formula & case & functional & remark & result \\
\hline
Hf$_{0.5}$Zr$_{0.5}$O$_{2}$ (polar orthorhombic Pca2₁) doped with Y on 6.25% of the cation sublattice and charge-balanced by vacancies on 1.56% of O sites & (001) film biaxially strained by 0%, one Hf$_{15}$Zr$_{15}$Y$_{2}$O$_{63}$ SQS, P reversal in 32 f.u., lowest path found, path unconstrained & DFT (PBEsol) & not checked against measurements; the path passes a structure below both polar states & switching barrier 31.1 meV per formula unit \\
polar Pca2₁ HfO$_{2}$ with cation-site Ta and anion-site N fractions of 12.5% and 6.25% respectively & stress-free, single Hf$_{28}$Ta$_{4}$O$_{60}$N$_{4}$ special quasirandom structure, collective polarization reversal through the Pbcm intermediate with oxygen crossing the cation planes & DFT (r2SCAN) & not checked against measurements & switching barrier 160.2 meV per formula unit; energy of the reversed state relative to the start, with the dopants left in place 4.5 meV per formula unit; spontaneous polarization (half the charge switched along c) 69.1 μC/cm² \\
HfO$_{2}$ (polar orthorhombic Pca2₁) doped with Mn on 3.12% of the cation sublattice and charge-balanced by vacancies on 1.56% of O sites & cell relaxed to zero stress, single Hf$_{31}$MnO$_{63}$ SQS, all units switched together via the tetragonal structure & r²SCAN+rVV10 & not checked against measurements & switching barrier 69.0 meV per formula unit; energy of the reversed state relative to the start, with the dopants left in place 11.3 meV per formula unit; spontaneous polarization (half the charge switched along c) 50.3 μC/cm² \\
Pca21 Al:HfO$_{2}$ (12.5% Al on the cation sublattice, 3.12% compensating V_O on the O sublattice, dopants filling adjacent (001) cation planes in sequence) & polarization flipped uniformly in a stress-free Hf$_{28}$Al$_{4}$O$_{62}$ cell, Pbcm route with oxygen moving to the other side of the cation planes & r²SCAN+rVV10 & not checked against measurements & switching barrier 121.4 meV per formula unit; energy of the reversed state relative to the start, with the dopants left in place 0.0 meV per formula unit; spontaneous polarization (half the charge switched along c) 74.7 μC/cm² \\
polar orthorhombic (Pca21) ZrO2 with Mg on 3.12% of the cation sites and compensating vacancies on 1.56% of the O sites & (111) film at +2% biaxial strain, one quasi-random Zr31MgO63 cell, uniform polarization reversal through the tetragonal structure & r²SCAN+rVV10 & not checked against measurements & switching barrier 19.7 meV per formula unit; energy of the reversed state relative to the start, with the dopants left in place 5.6 meV per formula unit; spontaneous polarization (half the charge switched along c) 43.1 μC/cm²; spontaneous polarization (normal to the film) 24.5 μC/cm² \\
Ce-substituted Pca2₁ ZrO$_{2}$, 6.25% of cation sites & (111) film, 0% biaxial strain, Zr$_{30}$Ce$_{2}$O$_{64}$ SQS cell, homogeneous polarization switching via Pbcm with O crossing the cation planes & DFT (PBEsol) & not checked against measurements & switching barrier 137.6 meV per formula unit; energy of the reversed state relative to the start, with the dopants left in place -0.1 meV per formula unit; spontaneous polarization (half the charge switched along c) 68.2 μC/cm² \\
polar orthorhombic (Pca21) HfO2 with Be on 3.12% of the cation sites and compensating vacancies on 1.56% of the O sites & stress-free, one quasi-random Hf31BeO63 cell, uniform polarization reversal with the polar and spacer layers swapping roles & HSE06 on r²SCAN+rVV10 geometries & not checked against measurements; may be too low, as this method's own top may lie elsewhere; another path to the same state is lower & switching barrier 41.5 meV per formula unit \\
polar Pca2₁ HfO$_{2}$ with cation-site Y and anion-site F fractions of 12.5% and 6.25% respectively & fully relaxed at zero stress, one Hf$_{28}$Y$_{4}$O$_{60}$F$_{4}$ special quasirandom structure, uniform switching path that exchanges the polar and spacer layers & DFT-LDA & not checked against measurements; another path to the same state is lower & switching barrier 156.0 meV per formula unit \\